First-principles data

Crystal; Space group; System; Method; Remark; Average transverse strain [%]
Cu5Ge; R32; ε_[11-20] = +0.75%, uniaxial; r²SCAN; -; -0.269
Mg2SnSiN4; I-42m; ε_[001] = -0.5%, uniaxial; HSE06; -; 0.157
MgCdZn2O4; R3m; ε_[0001] = +1%, uniaxial; r²SCAN; -; -0.310
Co6PtPd; P4/mmm; ε_[110] = +3.6%, uniaxial; PBEsol; -; -1.010
Au3Cd; I4/mmm; +2% uniaxial strain along [110]; r²SCAN; -; -0.840
Cs2NaNbOF5; I4mm; ε_[110] = +0.5%, uniaxial; r²SCAN; -; -0.147
CuBeSe2; I-42d; ε_[110] = +0.5%, uniaxial; r²SCAN; -; -0.174
1T-HfTe2; P-3m1; ε_[11-20] = +0.8%, uniaxial; r2SCAN+D3(BJ); -; -0.165
CrRuFe2; P4/mmm; ε_[110] = +2.4%, uniaxial; PBEsol; doubtful; -0.533
Mg4SnSiO8; P3m1; ε_[1-100] = +1%, uniaxial; r²SCAN; -; -0.342
Co2Cu5Al; R-3m; ε_[0001] = -0.75%, uniaxial; PBEsol; -; 0.177
YSc4N5; R-3m; -1% uniaxial strain along [1-100]; r²SCAN; -; 0.200